DFT results

SnO2 (P42/mnm) heavily doped with Sb to 1.1×10²¹ cm⁻³ (4.17% substitution of Sn), periodic array of neutral dopants, at the undoped r2SCAN lattice, no spin-orbit coupling by TASK on r²SCAN geometries (remark: the same calculation in HSE06 missed its lab check; the Fermi level is uncertain) -> Fermi level above the valence band edge 3.677 eV, rise of the absorption edge 1.219 eV
β-Ga2O3 (space group C2/m) doped with 6.3×10²⁰ cm⁻³ Ta substituting for 1.67% of the Ga, periodic array of neutral dopants, site beside 6 O, at the undoped r2SCAN lattice, no spin-orbit coupling by DFT (r2SCAN) (remark: the same calculation in HSE06 missed its lab check) -> Fermi level above the valence band edge 3.834 eV, rise of the absorption edge 0.876 eV, optical effective mass of the electrons 0.402 m_e, unscreened plasma energy 1.48 eV
bulk Ge (Fd-3m) containing Bi_Ge defects at a site fraction of 1.56% (6.8×10²⁰ cm⁻³), periodic array of neutral dopants, at the undoped r2SCAN lattice, no spin-orbit coupling, conduction band edge taken at L by HSE06 on r²SCAN geometries (remark: this method missed its lab check; the sampled k-points may miss some valleys) -> Fermi level above the valence band edge 1.075 eV, rise of the absorption edge 0.401 eV, optical effective mass of the electrons 0.170 m_e, unscreened plasma energy 2.35 eV
R3m InGaZnO4 with 11.1% of the In atoms replaced by W (1.4×10²¹ cm⁻³), crystal with Ga and Zn in separate layers, periodic array of neutral dopants, at the undoped r2SCAN lattice, site symmetry m, no spin-orbit coupling by TASK on r²SCAN geometries (remark: the same calculation in HSE06 missed its lab check; dopant states pin the Fermi level, so the carrier count is an estimate) -> Fermi level above the valence band edge 3.188 eV, rise of the absorption edge 0.522 eV
heavily arsenic-doped 4H-SiC (P6_3mc) with 1.56% silicon-site substitution (7.6×10²⁰ cm⁻³), periodic array of neutral dopants, site beside 4 C (quasi-cubic), at the undoped r2SCAN lattice, site symmetry 3m, no spin-orbit coupling by TASK on r²SCAN geometries (remark: the same calculation in HSE06 missed its lab check; another form is close in energy, and other methods may prefer it) -> Fermi level above the valence band edge 3.224 eV, optical effective mass of the electrons 0.441 m_e, unscreened plasma energy 1.54 eV
R3m InGaZnO4 with 11.1% of the Zn atoms replaced by Nb (1.4×10²¹ cm⁻³), crystal with Ga and Zn in separate layers, periodic array of neutral dopants, at the undoped r2SCAN lattice, no spin-orbit coupling by LAK on r²SCAN geometries (remark: the same calculation in HSE06 missed its lab check; the Fermi level is uncertain) -> Fermi level above the valence band edge 3.491 eV, rise of the absorption edge 1.522 eV
In2O3 (cubic, Ia-3) with 6.25% Hf occupancy of the In sublattice (1.9×10²¹ cm⁻³), periodic array of neutral dopants, site beside 6 O, at the undoped r2SCAN lattice, site symmetry 2, no spin-orbit coupling by HSE06 on r²SCAN geometries (remark: this method missed its lab check; another form is close in energy, and other methods may prefer it) -> Fermi level above the valence band edge 4.269 eV, rise of the absorption edge 1.708 eV, optical effective mass of the electrons 0.444 m_e, unscreened plasma energy 2.44 eV
P6_3mc ZnO with a substitutional Si_Zn concentration of 8.8×10²⁰ cm⁻³ (2.08% of Zn sites), periodic array of neutral dopants, at the undoped r2SCAN lattice, no spin-orbit coupling by LAK on r²SCAN geometries (remark: the same calculation in HSE06 missed its lab check) -> Fermi level above the valence band edge 2.828 eV, rise of the absorption edge 1.544 eV, optical effective mass of the electrons 0.526 m_e, unscreened plasma energy 2.15 eV
InGaZnO4 (R3m) with Ta on 6.25% of the In sites (7.7×10²⁰ cm⁻³), crystal with Ga and Zn in separate layers, periodic array of neutral dopants, at the undoped r2SCAN lattice, no spin-orbit coupling by LAK on r²SCAN geometries (remark: the same calculation in HSE06 missed its lab check; the Fermi level is uncertain) -> Fermi level above the valence band edge 3.298 eV, rise of the absorption edge 1.343 eV
sulfur-doped GaAs (F-43m) with a dopant concentration of 6.9×10²⁰ atoms/cm³ (3.12% of the arsenic replaced), periodic array of neutral dopants, at the undoped r2SCAN lattice, no spin-orbit coupling by DFT (r2SCAN) (remark: the same calculation in HSE06 missed its lab check; the sampled k-points may miss some valleys) -> Fermi level above the valence band edge 1.617 eV, rise of the absorption edge 0.742 eV, optical effective mass of the electrons 0.212 m_e, unscreened plasma energy 2.12 eV
4H-SiC (P63mc) with As on 0.781% of the C sites (3.8×10²⁰ cm⁻³), periodic array of neutral dopants, site beside 4 Si (hexagonal), at the undoped r2SCAN lattice, site symmetry 3m, no spin-orbit coupling by TASK on r²SCAN geometries (remark: the same calculation in HSE06 missed its lab check; another form is close in energy, and other methods may prefer it) -> Fermi level above the valence band edge 3.060 eV
C2/m β-Ga2O3 with 4.17% Si-for-Ga substitution (1.6×10²¹ dopants per cm³), periodic array of neutral dopants, site beside 4 O, at the undoped r2SCAN lattice, site symmetry m, no spin-orbit coupling by DFT (r2SCAN) (remark: the same calculation in HSE06 missed its lab check) -> Fermi level above the valence band edge 4.290 eV, rise of the absorption edge 1.338 eV, optical effective mass of the electrons 0.489 m_e, unscreened plasma energy 2.11 eV
phosphorus-doped 3C-SiC (F-43m) with [P_Si] = 7.6×10²⁰ cm⁻³ (1.56% of that sublattice), periodic array of neutral dopants, at the undoped r2SCAN lattice, no spin-orbit coupling by DFT (r2SCAN) (remark: the same calculation in HSE06 missed its lab check) -> Fermi level above the valence band edge 2.120 eV, optical effective mass of the electrons 0.346 m_e, unscreened plasma energy 1.74 eV
sulfur-doped InAs (F-43m) with a dopant concentration of 2.8×10²⁰ atoms/cm³ (1.56% of the arsenic replaced), periodic array of neutral dopants, at the undoped r2SCAN+rVV10 lattice, no spin-orbit coupling by DFT (r2SCAN) (remark: the same calculation in HSE06 missed its lab check; the sampled k-points may miss some valleys) -> Fermi level above the valence band edge 1.310 eV, rise of the absorption edge 1.272 eV, optical effective mass of the electrons 0.240 m_e, unscreened plasma energy 1.26 eV
R3m InGaZnO4 with 11.1% of the In atoms replaced by Ge (1.4×10²¹ cm⁻³), crystal with Ga and Zn in separate layers, periodic array of neutral dopants, at the undoped r2SCAN lattice, no spin-orbit coupling by HSE06 on r²SCAN geometries (remark: this method missed its lab check) -> Fermi level above the valence band edge 4.050 eV, rise of the absorption edge 1.067 eV, optical effective mass of the electrons 0.446 m_e, unscreened plasma energy 2.05 eV
β-Ga2O3 (space group C2/m) doped with 9.5×10²⁰ cm⁻³ Cl substituting for 1.67% of the O, periodic array of neutral dopants, site beside 3 Ga (1 of them tetrahedral), at the undoped r2SCAN lattice, no spin-orbit coupling by HSE06 on r²SCAN geometries (remark: this method missed its lab check) -> Fermi level above the valence band edge 5.113 eV, rise of the absorption edge 0.977 eV, optical effective mass of the electrons 0.407 m_e, unscreened plasma energy 1.79 eV